Simulation summary

amorphous SiO2 with 4.1 OH per nm², reaction O-[C4H12NSi]* + TiCl4 → O-TiCl3* + [C4H12NSi]Cl at a full inhibitor layer of bis(dimethylamino)dimethylsilane (bound by SiMe2(NMe2)2 + H* → SiC4H12N* + C2H7N; 2.1 per nm²), less one molecule per cell,, 1.45 nm² cell, gas at 10 Pa; transition-state theory on HSE06-D3(BJ)//r2SCAN+rVV10 (remark: not checked against measurements; one patch of a glass that a learned potential made; the reference layer relaxed to a lower form; the slab has a lower form; with estimated vibrations); log10 of the net rate per site in s⁻¹ at 150 °C, ignoring competing reactions -14.9; log10 of the net rate per site in s⁻¹ at 250 °C, ignoring competing reactions -12.1; log10 of the net rate per site in s⁻¹ at 350 °C, ignoring competing reactions -10.1